Simulation summary

Mg2Pt9Ag [P4/mmm], Au substituting for Mg, 1 in 8 / r²SCAN+SOC (remark: doubtful: it includes the strain energy of another functional's geometry) / ΔE_sub 2.7 eV
L12 Ru3Nb, (311) slab, 5.8 Å slab / LDA / work function 4.3 eV
Al3PSb2 [Pm], neutral Sb vacancy (site 2 of 4), 48-atom cell, from the pure elements / r2SCAN / defect formation enthalpy ΔH_f 3.7 eV
Pd6Mg2B [Fm-3m] / LAK / density of electronic states g(E) within roughly 0.4 eV on either side of the Fermi level 0.335 states/eV per atom
CdCu2GeS3Te [Cm], substitutional Mn impurity at the Cu site (Mn(Cu)), on 1 of 8 sublattice sites / r2SCAN / ΔE_sub -0.2 eV
Zn2Cd3MgS6 [P31m] / PBEsol / B_0 65 GPa
HfTiInN [P-3m1] / PBEsol / calculated band gap 0.0 eV
AlZn2Cu5 [I4/mmm], (100) slab, 9.3 Å slab / HSE06 (remark: doubtful) / density of electronic states g(E) within roughly 0.2 eV on either side of the Fermi level 0.207 states/eV per atom
AlMg3Sr4 [P4/mmm], (110) slab, 14.3 Å slab / vdW-DF3-opt2 (remark: doubtful: it includes the strain energy of another functional's geometry) / surface energy 0.6 J/m²
YTe2 [P4/nmm] / WC (remark: doubtful: it includes the strain energy of another functional's geometry) / heat of formation -1.2 eV per atom
HfTiCrN3 [P3m1], (11-20) slab, 7.7 Å slab / HSE06 (remark: not the ground state; doubtful: the cells may be in different spin or electronic states, so their differences needn't come from the stated change) / work function 3.5 eV
Ga3NPAs [P3m1], neutral As-site vacancy (V(As)) (site 1 of 2), 36-atom simulation cell, with respect to the elemental phases / r2SCAN / defect formation enthalpy ΔH_f 2.3 eV
fcc Fe [Fm-3m] / AM05 / density of electronic states g(E) within roughly 0.4 eV on either side of the Fermi level 1.274 states/eV per atom / degree of spin polarisation around E_F -52.04 % / highest spin magnetic moment among all atomic sites 2.624 Bohr magnetons [expt.: ordered moment 0.7 μB (fcc, for Fe, metastable fcc phase)]
RuNb2 [I4/mmm], (001) slab, 19.1 Å slab / optB88-vdW (remark: doubtful: it includes the strain energy of another functional's geometry) / surface energy 3.1 J/m²
FeBaTeO6 [P312] / HSE06 (remark: doubtful: the run may have ended in a false, metastable or unconverged electronic or spin state) / highest spin magnetic moment among all atomic sites 2.037 Bohr magnetons
Na6AsBi [P-6m2], (11-20) slab, 10.5 Å slab / r2SCAN / electron affinity (EA) 2.9 eV
AlPt3Fe2 [Cmmm] / HSE06 / calculated band gap 0.0 eV
Fe5Ti4Zr [P4/mmm], neutral Ti-on-Zr antisite defect (Ti(Zr)), supercell of 40 atoms / r2SCAN (remark: doubtful) / density of electronic states g(E) within roughly 0.4 eV on either side of the Fermi level 0.366 states/eV per atom
orthorhombic cadmium stannate, substitutional P impurity at the O site (P(O)) (5-fold site), on 1 of 16 sublattice sites / r2SCAN / ΔE_sub 5.2 eV
Pt3Co [Pmmm], (110) slab, 4.4 Å slab / PBEsol / surface energy 1.9 J/m²
hafnium germanate [P2_1/c] / r²SCAN+rVV10 (remark: doubtful: it includes the strain energy of another functional's geometry) / heat of formation -2.9 eV per atom
Al3Ni4Hf [R-3m], substitutional Si impurity at the Al site (Si(Al)) (8-fold site), on 1 of 12 sublattice sites / r²SCAN+SOC / density of electronic states g(E) within roughly 0.4 eV on either side of the Fermi level 0.521 states/eV per atom
KLiRhF6 [P312], (11-20) surface, 7.8 Å film / r²SCAN+D3(BJ) / highest spin magnetic moment among all atomic sites 0.611 Bohr magnetons
Bi2Sn3PdSr3, thin (10-10)-oriented layer, roughly 14 angstroms thick, using the ordered phase's crystallographic axes, outermost strontium atoms replaced by barium / PBEsol / density of electronic states g(E) within roughly 0.2 eV on either side of the Fermi level 0.362 states/eV per atom
AlGaN2 [Pna2_1], (010) slab, 15.7 Å slab / LDA / ionization energy 6.2 eV
ilmenite-type calcium stannate, substitutional Co impurity at the Sn site (Co(Sn)), on 1 of 8 sublattice sites / PBEsol (remark: doubtful) / ΔE_sub 3.4 eV
ZnCaGe [P-62m] / SevenNet-l3i5 (machine-learned potential) / B_0 51 GPa
InSc6N7 [I4/mmm] / r2SCAN / a-axis length 3.195 Å / c 31.74 Å
Sr3BaO3 [R3m] / N12 (remark: doubtful) / ε_∞ (isotropic average) 17.96 / zero-frequency electronic refractive index (directional average) 4.238
Sr2BaNa3AsSb2 [Amm2] / PBEsol+D3(BJ) (remark: doubtful: it includes the strain energy of another functional's geometry) / Na3Ba3AsSb2–Na3Sr3AsSb2 mixing energy (P-62m endmembers as reference) 1.259 meV atom⁻¹
TlNa2As [P2_1/m] / r2SCAN / electron effective mass 0.14 m0
MnSr2O3F [P4/nmm], (100) slab, 3.8 Å slab / HSE06 (remark: not the ground state) / net spin moment 0.6 μB/atom